[LDA+SOC] PuPd2Si2 (I4/mmm), (110) biaxial strain, ε = +2.4%: net spin moment = 0.0 μB per atom
[r2SCAN-L] LaMn2Ge2N (Cmmm): net spin moment = 0.0 μB per atom
[r²SCAN] CsCrP2S7 (C2): net spin moment = 0.3 μB per atom
[HSE] Fe7Ni (Pmmm), (001) biaxial strain, ε = -2.25%: net spin moment = 2.7 μB per atom